Calculated properties

hydroxylated bixbyite In<sub>2</sub>O<sub>3</sub>(111) substrate with 3.4 × 10¹⁴ bridging OH groups/cm², surface In atom (bonded to 5 O; 1.5 Å below the adsorbate-free surface's top heavy atom) beside the adsorbed product of the step O-H* + Hf(NMe2)4 → O-Hf(NMe2)3* + HNMe2, adsorbate coverage of 0.56 per nm² by r²SCAN on r²SCAN+rVV10 geometries (remark: the product may have lower forms) -> ground-state QTAIM charge of In 1.88 e
indium phosphide (InP), phosphorus-site vacancy neighboring the hydrogen interstitial (V<sub>P</sub>–H<sub>i</sub>), charge state +2 by DFT (r2SCAN) -> In Bader charge (one atom, 2.1 Å from the defect center) 0.84 e, average net Bader charge of 2 indium atoms at a distance of 3.0 Å from the defect centre 0.78 e, In Bader charge (one atom, 3.1 Å from the defect center) 0.79 e, average net Bader charge of 3 phosphorus atoms at a distance of 3.9 Å from the defect centre -0.81 e, average net Bader charge of 5 phosphorus atoms at a distance of 4.2 Å from the defect centre -0.80 e, average net Bader charge of 3 phosphorus atoms at a distance of 4.4 Å from the defect centre -0.81 e